Calculations on the gas-phase dissociative ionization e⁻ + EtCpH → C6H7⁺ (SMILES [CH2]C1=CC=CC1) + CH3 + 2 e⁻ (parent molecule: 1-ethylcyclopentadiene) with ωB97M-V//ωB97X-D3(BJ) yield a thermochemical threshold energy at 0 K of 9.86 eV.
Calculations on solid C9H18N3O6Sb (SMILES CN(C)C(=O)[O][Sb]([O]C(=O)N(C)C)[O]C(=O)N(C)C) (molecular crystal, space group P21/c, 4 formula units per primitive cell) with rev-vdW-DF2 yield a density of 1.868 g/cm³ and a lattice constant along the unique axis of 14.121 Å.
Calculations on Ir(PF3)3 adsorbed on Si-terminated IrSi(011) (axes b < a < c) with rev-vdW-DF2 yield a shortest bond from adsorbate Ir to surface Si of 2.51 Å, a shortest bond from adsorbate Ir to surface Ir of 2.92 Å, a longest Ir-P bond length within the adsorbate of 2.23 Å and a longest F-P bond length within the adsorbate of 1.58 Å.
With a collision-limit estimate on ωB97M-V//PBE0-D3(BJ), we obtain for the gas-phase reaction Ga(CH2SiMe3)Cl2 → GaCl2 + CH2SiMe3 (remark: not checked against measurements) a log10 of an upper bound on the high-pressure rate constant in s⁻¹ (200 °C) of -15.9, a log10 of an upper bound on the high-pressure rate constant in s⁻¹ (300 °C) of -9.6 and a log10 of an upper bound on the high-pressure rate constant in s⁻¹ (400 °C) of -5.3.
With DLPNO-CCSD(T)/CBS//B3LYP-D4 plus ωB97M-V/SMD solvation, we obtain for the aqueous cleavage of the Si-H bond of Si(OSiH3)(SiH3)(OH)-H (a cluster model of silicon with oxygen) by F⁻ (3 further explicit waters, etchant at 1 mol/L, associative path) (remark: this method missed its lab check) a Gibbs energy barrier at 25 °C (largest rise from the reactants or any minimum reached first) of 77.5 kJ/mol and a log10 of the Eyring rate per bond in s⁻¹ (25 °C, 1 mol/L of etchant) of -0.8.
Calculations on [V(OH)3(H2O)3](aq) (octahedral, triplet) with B3LYP-D4/C-PCM with no outer waters yield a O-H bond length of the most positive H of 0.971 Å, a zero-point energy of 293.8 kJ/mol and a coordination number of V of 6.
With HSE06 (partly with r2SCAN force constants) + T-matrix and Boltzmann transport, we obtain for Sn on the Al site in alpha-aluminium oxide (charge +1, no free-carrier scattering, averaged over directions) (remark: the same calculation in r2SCAN missed its lab check on dopants that give free carriers; the defect's scattering is probably a little low) a lattice thermal conductivity at 300 K (1e17 defects/cm³) of 37.3 W/(m K), a lattice thermal conductivity at 300 K (1e18 defects/cm³) of 37.1 W/(m K), a lattice thermal conductivity at 300 K (1e19 defects/cm³) of 35.6 W/(m K), a lattice thermal conductivity at 300 K (1e20 defects/cm³) of 28.1 W/(m K) and a lattice thermal conductivity at 300 K (1e21 defects/cm³) of 14.2 W/(m K).
Calculations on an In atom (with a share of the trapped electrons; neighbours O at 2.06, 2.09 and 2.24 Å; nearest metal Ga at 2.66 Å; 3.84 Å from the defect) at an O vacancy holding one H (charge -1; as H on metal; the missing O was bonded to 2 In and 1 Ga; nearest metals Ga at 1.7 Å, In at 2.1 Å, Zn at 2.7 Å, In at 3.4 Å and Zn at 3.5 Å) in a-InGaZnO (In:Ga:Zn = 4:2:3) with r²SCAN (remark: a learned potential made the glass; it may ionize in a larger cell; metals trap two of the electrons, and in HSE06 such forms are almost never as stable as charge +1; includes a lasting rearrangement of the glass) yield a gain of s electrons in the atom's sphere (relative to the same atom without the defect) of 0.20.